Simulation summary

| Compound | Space group | System | Functional | E_vac − EF [eV] |
|---|---|---|---|---|
| BaTaO3 | Pm-3m | (111)-oriented surface | DFT (PBEsol) | 2.74 |